Computed values

Task: estimate the HSE06 hybrid DFT result for an O vacancy holding one H (charge 0; as H on metal; the missing O was bonded to 1 In, 1 Ga and 1 Zn; nearest metals Ga at 1.8 Å, In at 2.0 Å, Zn at 2.5 Å, Zn at 2.8 Å and Ga at 3.6 Å) in amorphous InGaZnO4 (a-InGaZnO4) (remark: not checked against measurements; a learned potential made the glass; it may ionize in a larger cell).
Answer: excess energy over the mean of the next higher and next lower charge states (positive means never the ground state) 0.74 eV

Q: What does r2SCAN on r2SCAN+rVV10 geometries give for an O atom (in O4Ru; bonded to Ru; one of 2 alike) of reacted RuO4 (turned into CH3O4Ru (with CH3 from the slab, on Si)) on amorphous SiO2 with 4.1 Si-CH3 per nm² (coverage 0.69 per nm²) (remark: one small patch, and a learned potential made the glass; other products may be lower)?
A: The ground-state QTAIM charge of O is -0.62 e and the highest minus lowest initial-state O 1s core-level shift (CLS) among like atoms is 0.05 eV.